Computed values

Cs2LiYI6 (Fm-3m), +2% uniaxial strain along [110]
functional: HSE06
mean electron mass: 0.94 electron masses

CrFCl2 (Immm), +2% biaxial strain in the (001) plane
functional: TASK
remark: doubtful
mean electron mass: 1.08 electron masses